Simulation summary

β-Si₃N₄(0001) slab capped with 6.0 NH₂/nm² and 6.0 NH/nm², etch step (*N)GeF3 + HF(g) → *NH + GeF4(g) (HF breaking the last Ge-N back bond; once the site has reacted with 2 HF; Ge in place of the reacting Si atom; the site also has a dative bond to *NH; the site also has a dative bond to *NH2), in-plane cell area of 1.50 nm²; r2SCAN+rVV10 (remark: the reference surface relaxed to a lower form); ΔZPE_ads (before reaction): 0.05 eV
θ-TaN(0001), with a full layer of NH in the places of the next N, reaction N-H* + Hf(NMe2)4 → N-Hf(NMe2)3* + HNMe2 (first ligand exchange), 0.89 nm² cell; r2SCAN+rVV10 (remark: its electronic state is in doubt); ΔE_ZPE of adsorption, prior to reaction: 0.01 eV; change in zero-point energy from the separated reactants to the separated products: 0.03 eV
hydroxylated rutile SnO2(110), with 4.7 terminal OH and 4.7 bridging OH per nm², reaction O-SnI3* + H2O → O-SnI2(OH)* + HI (co-reactant's ligand exchange; following O-H* + SnI4 → O-SnI3* + HI; the grafted Sn is bonded to one O and one OH of the surface), simulation cell of area 1.29 nm²; r2SCAN+rVV10 (remark: sensitive to the slab's thickness); ΔE_ZPE for reactant adsorption before reaction: 0.10 eV; ZPE(separated products) − ZPE(separated reactants): -0.08 eV
fluorinated bixbyite In₂O₃(111) surface with 3.4 bridging F/nm², etch step *InF + HF(g) → *InF-F + H (on 1 O) (HF splitting its H-F bond), at a site with one In that starts bonded to O at 2.15, O at 2.16, O at 2.20, O at 2.25, O at 2.27 and F at 2.28 Å, 1.78 nm² cell; r2SCAN+rVV10; ΔZPE_ads (before reaction): 0.05 eV; zero-point energy difference, product minus isolated reactants: 0.11 eV